Calculated properties

We ran HSE on P_{O} (next to 6 La) in La3CdO4 (space group #221) (25% P substitution) and found that its average DOS within approximately ±0.4 eV of the Fermi level is 0.296 states/eV per atom.

When neutral V_{Hf} (site 3 of 3) in Hf3TaNb3C7 (space group #8) (supercell of 42 atoms) is calculated with HSE, the average DOS within approximately ±0.4 eV of the Fermi level is 0.199 states/eV per atom.

When Ti3HfCN3 (space group #38) is calculated with HSE, the average DOS within approximately ±0.4 eV of the Fermi level is 0.288 states/eV per atom.

When neutral V_{Sc} (13-fold site) in Sc3Rh2Ag (space group #123) (supercell of 24 atoms) is calculated with r2SCAN+SOC, the average DOS within approximately ±0.4 eV of the Fermi level is 0.542 states/eV per atom.